Computed values

HSE06 predicts that Au$_8$Al [C2/m, #12] has a computed bandgap energy of 0.00 eV.
OFR2 predicts that a sheet of NiSe [R-3m] (1 layer) (remark: doubtful: it includes the strain energy of another functional's geometry) has a ΔH$_f$ of -0.26 eV atom⁻¹.
LDA predicts that Ti3Nb3Ge2Si [P-62m] has an average DOS within approximately ±0.2 eV of the Fermi level of 0.809 states/eV per atom.
r²SCAN gives a neutral tantalum vacancy in TaFe$_4$Zn [F$\bar{4}$3m, #216] (24-atom supercell, elemental reference states) a defect formation enthalpy ΔH$_f$ of 3.48 eV.
WC predicts that the (010) surface of TaNb2Mo3 [Amm2] (8.0 Å film) has an average DOS within approximately ±0.2 eV of the Fermi level of 1.011 states/eV per atom.
HSE06 predicts that Al substituting for Ge in GeS2 [I-42d] (25% Al) has a computed largest energy gap near the Fermi level of 3.149 eV, a computed E$_{LUMO}$ − E$_{HOMO}$ of 0.000 eV, a cell spin magnetic moment of 0.999 Bohr magnetons and a largest atomic spin magnetic moment of 0.140 Bohr magnetons. Measurements on undoped GeS2 (amorphous) find an optical gap of 3.07 eV (298 K, Tauc gap).
r²SCAN predicts that MgZnGeO4 [Cm] has a ΔH$_f$ of -2.00 eV atom⁻¹.
r²SCAN predicts that a two-dimensional (2D) nanosheet of Hf$_2$TiSnS$_8$ [C2/m, #12] (1L) has an E$_{vac}$ − E$_{VBM}$ of 6.69 eV.